First-principles data

PBEsol run on Ag2HgGeSOTe2 (space group P1, no. 1), +1% biaxial strain in the (001) plane finished: strain component in the direction normal to (001) = -1.435 %
r²SCAN run on In2Ge2S7 (space group Fd-3m, no. 227), at 2 GPa finished: cell parameter a = 12.08 angstrom, ρ = 4.517 g/cm^3, nearest-neighbor distance averaged over all atoms = 2.435 angstrom, minimum distance from In to its nearest neighbors = 2.615 angstrom, longest In–neighbour distance in the first coordination sphere = 2.925 angstrom, relative change in volume ΔV/V0 = -2.219 %
PBEsol+DMFT run on SrNiSeO6 (space group P312), on the lattice of SrNiTeO6 finished: calculated band gap Eg = 1.50 eV
optB86b-vdW run on Na2TlNbO4 (space group I-42m), +2% biaxial strain in the (110) plane, other dimensions held finished: electron effective mass m* = 0.69 m_e
r2SCAN+rVV10 run on C6H6O7 (space group P2_12_12_1, no. 19), at 1.5 GPa (remark: doubtful) finished: electron effective mass m* = 4.86 m_e
mBEEF run on Hf6CuGa2 (space group P-62m) finished: formation energy per atom = -0.31 eV/atom
LDA run on RbClF6 (space group R-3m) finished: mh* (harmonic average over directions) = 3.883 m_e
HSE06 run on Cs2Rb2HgSb2 (space group R-3m, no. 166), +1% biaxial strain in the (0001) plane finished: electron effective mass m* = 0.27 m_e
PBEsol run on Cs4KCuO2Te (space group P4/mmm, no. 123) (remark: without LO-TO splitting) finished: highest optical phonon frequency at Γ = 607 cm-1
SevenNet-0 (machine-learned potential) run on Y3ZnN (space group P4/mmm, no. 123) finished: isotropic shear modulus μ (Hill approximation) = 21.40 GPa, polycrystalline Young's modulus (Hill) = 57.56 GPa, elastic stiffness c11 = 85.04 GPa, elastic stiffness c12 = 43.59 GPa, elastic stiffness c13 = 50.08 GPa, elastic stiffness c33 = 105.0 GPa
r²SCAN run on Co2PtCu (space group P4mm, no. 99), on the lattice of Co2NiCu finished: magnetic moment per atom = 0.97 μB/atom
TASK run on SrMoWS6 (space group C2/m, no. 12) finished: mh* (harmonic average over directions) = 0.794 m_e